Computed values

Compound	Symmetry	System	Method	Remark	PAW-sphere p spin population of the atom [electrons]
hafnium dioxide (HfO$_2$)	Pca2$_1$	tantalum substituting for hafnium adjacent to lanthanum substituting for hafnium, charge -3, spin 1/2, about C1 symmetry, nucleus: O with 4 Hf at 2.13 to 2.26 Å, 3.67 Å from the atom with the most spin	HSE06	the electron may be partly the host's own	0.004